First-principles data

Q: What does r²SCAN+rVV10 give for LiYbBi (space group Pnma, No. 62)?
A: The field gradient Vzz (Li) is 0.03 ×10²¹ V/m², the field gradient Vzz (Bi) is 11.5 ×10²¹ V/m², the field gradient's asymmetry (Bi) is 0.35, the quadrupole coupling size (Bi) is 118 MHz and the highest NQR line (Bi) is 19.4 MHz.

Task: estimate the r2SCAN meta-GGA result for Ta3Ag (space group Cmmm, No. 65).
Answer: field gradient Vzz (Ag) -9.04 ×10²¹ V/m² and field gradient's asymmetry (Ag) 0.66

Task: estimate the r2SCAN meta-GGA result for Sc2TiInC (space group P4/mmm).
Answer: field gradient Vzz (C) -0.64 ×10²¹ V/m² and field gradient's asymmetry (C) 0.02

Task: estimate the r2SCAN meta-GGA result for La2RhPt7Ge (space group Amm2, No. 38).
Answer: field gradient Vzz (Ge) -5.28 ×10²¹ V/m², field gradient's asymmetry (Ge) 0.39, quadrupole coupling size (Ge) 25.0 MHz and highest NQR line (Ge) 4.12 MHz

Task: estimate the r2SCAN meta-GGA result for Dy3Se4 (space group I-43d, No. 220).
Answer: field gradient Vzz (Se) 3.31 ×10²¹ V/m² and field gradient's asymmetry (Se) 0.00

Q: What does r²SCAN+rVV10 give for C17H15BrO2S (space group P-1, No. 2)?
A: The field gradient Vzz (S) is -19.3 ×10²¹ V/m², the field gradient's asymmetry (S) is 0.19, the quadrupole coupling size (S) is 32.4 MHz, the highest NQR line (S) is 16.3 MHz, the field gradient Vzz (Br) is 72.9 ×10²¹ V/m² and the field gradient's asymmetry (Br) is 0.08.

Task: estimate the r2SCAN meta-GGA result for La5Ru2 (space group C2/c, No. 15).
Answer: field gradient Vzz (Ru) 11.6 ×10²¹ V/m², field gradient's asymmetry (Ru) 0.24, quadrupole coupling size (Ru) 129 MHz and highest NQR line (Ru) 38.3 MHz

Q: What does r2SCAN meta-GGA give for PdAuZnAl (space group P4mm, No. 99)?
A: The field gradient Vzz (Pd) is 1.06 ×10²¹ V/m², the field gradient's asymmetry (Pd) is 0.00, the quadrupole coupling size (Pd) is 17.0 MHz, the highest NQR line (Pd) is 5.10 MHz, the field gradient Vzz (Zn) is -0.11 ×10²¹ V/m² and the field gradient's asymmetry (Zn) is 0.00.

Task: estimate the r²SCAN+rVV10 result for Na2SrCdAs2 (space group Pmc21).
Answer: field gradient Vzz (Sr) 2.92 ×10²¹ V/m², field gradient's asymmetry (Sr) 0.23, quadrupole coupling size (Sr) 21.5 MHz, highest NQR line (Sr) 3.57 MHz, field gradient Vzz (Cd) -5.99 ×10²¹ V/m² and field gradient's asymmetry (Cd) 0.94

Q: What does r²SCAN+U give for Ca2LaFe2GaO8 (space group Pm, No. 6)?
A: The field gradient Vzz (Ga) is 4.27 ×10²¹ V/m², the field gradient's asymmetry (Ga) is 0.19, the quadrupole coupling size (Ga) is 17.7 MHz and the highest NQR line (Ga) is 8.89 MHz.

Q: What does r²SCAN+rVV10 give for CaAg2SnSe4 (space group I222, No. 23)?
A: The field gradient Vzz (Ag) is -14.3 ×10²¹ V/m², the field gradient's asymmetry (Ag) is 0.76, the field gradient Vzz (Ca) is -2.22 ×10²¹ V/m², the field gradient's asymmetry (Ca) is 0.05, the quadrupole coupling size (Ca) is 2.19 MHz and the highest NQR line (Ca) is 0.470 MHz.

Task: estimate the r2SCAN meta-GGA result for Zr6BP2 (space group P-62m, No. 189).
Answer: field gradient Vzz (B) -0.84 ×10²¹ V/m², field gradient's asymmetry (B) 0.00, quadrupole coupling size (B) 0.824 MHz, highest NQR line (B) 0.412 MHz, field gradient Vzz (P) -0.04 ×10²¹ V/m² and field gradient's asymmetry (P) 0.00

Q: What does r²SCAN+rVV10 give for C11H9AgClN3S (space group P-1, No. 2)?
A: The field gradient Vzz (Ag) is -24.0 ×10²¹ V/m², the field gradient's asymmetry (Ag) is 0.60, the field gradient Vzz (S) is 17.2 ×10²¹ V/m², the field gradient's asymmetry (S) is 0.86, the quadrupole coupling size (S) is 28.9 MHz and the highest NQR line (S) is 16.1 MHz.

Task: estimate the r2SCAN meta-GGA result for Hf3V8W (space group P3m1, No. 156).
Answer: field gradient Vzz (W) -2.38 ×10²¹ V/m² and field gradient's asymmetry (W) 0.00

Task: estimate the r2SCAN meta-GGA result for La2YAg2 (space group P4/mbm, No. 127).
Answer: field gradient Vzz (Ag) 12.3 ×10²¹ V/m² and field gradient's asymmetry (Ag) 0.40

Task: estimate the r2SCAN meta-GGA result for LiAcCd2O4 (space group Cmcm, No. 63).
Answer: field gradient Vzz (Ac) -14.0 ×10²¹ V/m² and field gradient's asymmetry (Ac) 0.95